Task: estimate the r2SCAN result for K2HfCl4Br2 (I4/m) (remark: without LO-TO splitting).
Answer: highest optical phonon frequency at Γ 314 cm⁻¹

Task: estimate the HSE06 result for Ni3In2Ge (P6/mmm) (remark: without LO-TO splitting).
Answer: highest optical phonon frequency at Γ 308 cm⁻¹

Task: estimate the HSEsol result for SrPdH4 (Immm) (+3% shear strain between [001] and [100]) (remark: without LO-TO splitting).
Answer: highest optical phonon frequency at Γ 1989 cm⁻¹

Q: What does r2SCAN give for RbLi2SbBr6 (R-3) (-0.8% biaxial strain in the (0001) plane) (remark: without LO-TO splitting)?
A: The highest optical phonon frequency at Γ is 265 cm⁻¹.